| Formula | Functional | Remark | Migration barrier of the W_Mo–V_Mo complex [eV] |
|---|---|---|---|
| bulk diffusion of W in Mo | r²SCAN | this method missed its lab check | 1.65 |